With r²SCAN+rVV10, we obtain for the etch step (*Si)2(*SiBr)SiBr + H2O(g) → (*Si)2SiBr(OH) + *SiHBr (H2O breaking the Si-Si dimer bond) on Br-terminated Si(100)-(2×1) (one Br per dimer atom) (periodic slab with a lateral area of 1.18 nm²) (remark: its k-points omit Γ, so the gap may be too wide) a position of the slab's highest filled level prior to reaction, with the vacuum level set to zero of -5.95 eV and an energy of the lowest unoccupied state of the initial slab, referenced to vacuum of -4.47 eV. With HSE06//r²SCAN+rVV10, we obtain for HCl-modified hydroxylated α-quartz SiO$_2$(0001), starting from 9.7 geminal silanols per nm² and adsorbing 2.8 HCl per nm² (lateral cell area of 1.44 nm²) an E$_v$ of the slab relative to E$_{vac}$ of -9.20 eV and an E$_{CBM}$ − E$_{vac}$ of the slab of -2.08 eV. Calculations on a full inhibitor layer of butanethiol (bound by BuSH → C4H9S* + H*, opening a bond of the surface) on amorphous Si$_3$N$_4$ surface with 4.3 F atoms and 4.3 NH groups per nm² (1.16 nm² slab cell, inhibitor loading 1.7 molecules/nm²) with r²SCAN+rVV10 (remark: one patch of a glass that a learned potential made; sensitive to the site; the slab has a lower form; this layer may not form) yield a slab highest occupied molecular orbital (HOMO) energy, E − E$_{vac}$ of -5.64 eV and a conduction-band edge of the slab with respect to the vacuum level of -1.24 eV.